DFT results

Ir₃Zn (space group P6̄m2), neutral Zn monovacancy (VZn), 36-atom supercell; SOGGA; DOS within ~0.4 eV of E_F 1.029 states/eV per atom
Pd₂Ni₂GeSi (space group P4mm); DFT (PBEsol); DOS within ~0.4 eV of E_F 0.205 states/eV per atom
Pt3Al (space group Pm-3m), (311) surface, 4.7 Å film; MEAM (force field); surface energy σ 2.28 J/m^2
RhCo₈S₈ (space group I4/mmm), N dopant on a S site (NS) (5-fold site), 1-in-16 replacement; DFT (PBEsol); DOS within ~0.4 eV of E_F 0.486 states/eV per atom
CsTiSeS2 (space group P-1), (100) surface, 10.8 Å film; r2SCAN meta-GGA; ionization potential (IP) 5.18 eV
Sr₂In₃ (space group C2/m); vdW-DF3-opt1; DOS within ~0.4 eV of E_F 0.755 states/eV per atom
ordered Sn₀.₅Ge₀.₅Se (space group P2₁/c), two-dimensional crystal, 1L; r2SCAN meta-GGA; calculated E_g^dir 1.666 eV
TiRu₃P₂ (space group Pmc2₁), (010) surface, d_slab = 13.6 Å; r2SCAN meta-GGA; surface energy σ 2.33 J/m^2
Mn (space group P63/mmc), (0001) surface, 15.9 Å film; DFT-LDA; electron work function 5.36 eV; vs experiment: Mn (I-43m): work function = 4.1 eV (photoelectric)
BaSrTe2 (space group R3m), (11-20) surface, 9.4 Å film; HISS; calculated bandgap 2.86 eV
Ba₂Sn₃O₈ (space group C2/m); optPBE-vdW; hole conductivity effective mass (directional harmonic mean) 2.237 m_e
AlBN₂ (space group P3m1), Si dopant on a B site (SiB), 1-in-9 replacement; DFT (PBEsol); ΔE_sub 1.12 eV
Ir₄CuAl₅ (space group P4/mmm), Fe dopant on a Cu site (FeCu), 1-in-4 replacement; r2SCAN meta-GGA; a-axis lattice constant 2.964 angstrom; lattice parameter c 15.11 angstrom; mean distance between the dopant and its 8 nearest neighbours 2.521 angstrom; relative change in volume per atom -0.317 %
ScPdAg (space group I4mm); mBEEF; DOS within ~0.2 eV of E_F 0.581 states/eV per atom; average electron speed at the Fermi level 4.479 10⁵ m/s
La₄SnPbGe₄ (space group P4/m); MS-PBEl; atomic volume 26.6 Å³/atom
Ti₅Al (space group Cmmm); r2SCAN meta-GGA; formation enthalpy -0.17 eV/atom
AuGaS2 (space group R-3m), As substituting for S, 1 in 14; WC (remark: doubtful: it includes the strain energy of another functional's geometry); ΔE_sub 2.13 eV
MgLaPt (space group P4/nmm), (100) surface, d_slab = 8.4 Å; r2SCAN meta-GGA; surface energy σ 0.93 J/m^2
Zr2PdPtIn4 (space group P4/mmm); r²SCAN+SOC; DOS within ~0.4 eV of E_F 0.424 states/eV per atom
Pt₃Ir₂Co (space group Cmmm); r2SCAN meta-GGA; ρ_calc 19.86 g/cm³; ⟨d_NN⟩ 2.694 angstrom; a-axis lattice constant 3.846 angstrom; lattice parameter b 11.54 angstrom; lattice parameter c 7.755 angstrom; average bond length from Co to its 12 closest atoms 2.701 angstrom
MgSn₄Te₅ (space group C2/m), neutral Te monovacancy (VTe) (site 1 of 3), 30-atom cell, chemical potentials of the pure elements; vdW-DF (remark: doubtful: it includes the strain energy of another functional's geometry); energy of formation 1.85 eV
Y2CSe (space group P63/mmc), Sb substituting for Se, 1 in 8; r2SCAN meta-GGA; a-axis lattice constant 3.769 angstrom; lattice parameter c 13.40 angstrom; mean distance between the dopant and its 6 nearest neighbours 3.021 angstrom; relative change in volume per atom 1.311 %
PdAu2Sn3 (space group R-3c), Ag substituting for Pd, 1 in 4; WC; DOS within ~0.4 eV of E_F 0.360 states/eV per atom
SnPSe₃ (space group P2₁/c), Ga dopant on a Sn site (GaSn), 1-in-8 replacement; DFT-LDA; ΔE_sub 0.70 eV
Ta₃MoAsP₃ (space group Amm2), vanadium dopant on a Mo site, with 25% vanadium; DFT-LDA; DOS within ~0.4 eV of E_F 0.315 states/eV per atom
tetragonal germanium monophosphide (space group I4mm), (110) surface, d_slab = 7.5 Å; r²SCAN+D3(BJ); electron work function 4.66 eV
vanadyl molybdate (space group Cm); MACE-MPA-0 (machine-learned potential); compression modulus 89 GPa
LaPtGe₂ (space group Cmcm), (001) surface, d_slab = 6.6 Å; rev-vdW-DF2; calculated bandgap 0.00 eV
Ga₃Al₃Sb₂PAs₃ (space group Cm); DFT (PBEsol) (remark: doubtful); CBM effective mass 0.23 m_e
IrRh₃P₈ (space group P1); GW (G₀W₀@r²SCAN); calculated bandgap 1.00 eV
K3Ni2F7 (space group I4/mmm), neutral F vacancy (site 2 of 3), 24-atom cell; r²SCAN+rVV10 (remark: not the ground state); net magnetic moment of the simulation cell (spin only) 7 Bohr magnetons; max. atomic spin moment m_s 1.770 Bohr magnetons
Ni₃Fe₅ (space group Cmmm); DFT (PBEsol); DOS within ~0.4 eV of E_F 1.174 states/eV per atom; spin polarisation of the electronic states near the Fermi level -11.26 %; isotropic shear modulus μ (Hill approximation) 74.89 GPa; Hill Young's modulus E_H 195.8 GPa; maximum phonon frequency at Γ (simulation cell) 315.1 cm^-1; max. atomic spin moment m_s 2.451 Bohr magnetons